r²SCAN+rVV10 predicts that BeSe (P4/nmm) has an energy spacing of the two uppermost valence bands of 0.00 eV.
r²SCAN+rVV10 gives BaZnSe2 (Pmc21) an energy spacing of the two uppermost valence bands of 0.01 eV.
r2SCAN gives tetragonal RbTl(SH)2 (I4/m) an energy spacing of the two uppermost valence bands of 0.05 eV.
r²SCAN+rVV10 gives Nb3SIBr3Cl3 (P3m1) an energy spacing of the two uppermost valence bands of 0.00 eV.
r²SCAN+rVV10 gives YbBr2 (Pnnm) an energy spacing of the two uppermost valence bands of 0.00 eV.
r²SCAN+rVV10 gives cubic Rb2MgSnCl6 (Fm-3m) an energy spacing of the two uppermost valence bands of 1.40 eV.
r2SCAN predicts that triclinic CsAuSiH6 (P1) has an energy spacing of the two uppermost valence bands of 0.08 eV.
r2SCAN gives NaGaTeO5 (C2/c) an energy spacing of the two uppermost valence bands of 0.24 eV.
r2SCAN predicts that Na2MoTe4O12 (C2/c) has an energy spacing of the two uppermost valence bands of 0.00 eV.
r2SCAN predicts that hexagonal KYO2 (P63/mmc) has an energy spacing of the two uppermost valence bands of 0.00 eV.
r2SCAN gives rhombohedral BaNb2V2O11 (R-3m) an energy spacing of the two uppermost valence bands of 0.08 eV.
r2SCAN gives tetragonal CsKCaF4 (I4mm) an energy spacing of the two uppermost valence bands of 0.00 eV.
r2SCAN gives Sr5Ag2O8 (I4/mmm) an energy spacing of the two uppermost valence bands of 0.00 eV.
r²SCAN+rVV10 predicts that rhombohedral Cs2K2CdAs2 (R-3m) has an energy spacing of the two uppermost valence bands of 0.31 eV.
r2SCAN gives tetragonal ScNbO4 (I41/a) an energy spacing of the two uppermost valence bands of 0.00 eV.
r2SCAN predicts that orthorhombic BaSr2H6 (Immm) has an energy spacing of the two uppermost valence bands of 1.36 eV.
r2SCAN predicts that orthorhombic Ba2Ga6O11 (Pnnm) has an energy spacing of the two uppermost valence bands of 0.00 eV.
r²SCAN+rVV10 predicts that tetragonal Cs2TeBr4Cl2 (I4/mmm) has an energy spacing of the two uppermost valence bands of 0.83 eV.
r²SCAN+rVV10 gives tetragonal RbTlSnBr4 (I4mm) an energy spacing of the two uppermost valence bands of 2.34 eV.
r2SCAN gives monoclinic Y2GeS5 (P21/c) an energy spacing of the two uppermost valence bands of 0.00 eV.
r2SCAN gives orthorhombic Rb2OsF8 (Imm2) an energy spacing of the two uppermost valence bands of 2.18 eV.
r²SCAN+rVV10 gives KRaCl3 (R-3) an energy spacing of the two uppermost valence bands of 0.00 eV.
r2SCAN gives monoclinic K2SnF8 (C2/m) an energy spacing of the two uppermost valence bands of 0.00 eV.
r²SCAN+rVV10 predicts that C12H18 (P-1) has an energy spacing of the two uppermost valence bands of 0.39 eV.